Computed values

Y2Cu3Zn5 (space group P-4m2) by r2SCAN => 4d-projected local density of states at the Fermi level per eV per yttrium atom 1.12, 3d-projected local density of states at the Fermi level per eV per copper atom 0.10, 3d-projected local density of states at the Fermi level per eV per zinc atom 0.010
Ti5Pd4Cu (space group Pmmm) by r2SCAN => 3d-projected local density of states at the Fermi level per eV per titanium atom 1.11, 4d-projected local density of states at the Fermi level per eV per palladium atom 0.25, 3d-projected local density of states at the Fermi level per eV per copper atom 0.16